Sr3Ca2Ge2N6 (C2/m), (132) surface
functional: r²SCAN
γ_surf: 0.98 J/m^2

monoclinic Rb2MoO4, (001) facet, different surface termination
functional: r²SCAN
γ_surf: 0.31 J/m^2

Cs2VSe3 (No. 63), (001) facet
functional: r²SCAN
γ_surf: 0.17 J/m^2

PtPSCl (No. 7), (20-1) facet
functional: r²SCAN
γ_surf: 0.53 J/m^2

Zn2GeSiAs4 (No. 121), (114) facet
functional: r²SCAN+rVV10
γ_surf: 0.94 J/m^2

AgCu2PSe4 (No. 82), (110) facet
functional: r²SCAN
γ_surf: 0.36 J/m^2

ZrNb6 (R-3), (12-30) surface
functional: r²SCAN
γ_surf: 2.21 J/m^2

Pb3Bi3InTe8 (No. 166), (01-12) facet
functional: r²SCAN+rVV10
γ_surf: 0.33 J/m^2

Li2CaB3 (No. 63), (130) facet
functional: r²SCAN+rVV10
γ_surf: 0.87 J/m^2

SrZn2Sb2 (I4/mmm), (105) surface
functional: r²SCAN+rVV10
γ_surf: 0.48 J/m^2

Ta2Si2P5 (R3m), (0001) surface
functional: r²SCAN+rVV10
γ_surf: 0.16 J/m^2

Ba2Mn3GaGeAs3 (No. 1), (1-11) facet
functional: r²SCAN
γ_surf: 0.59 J/m^2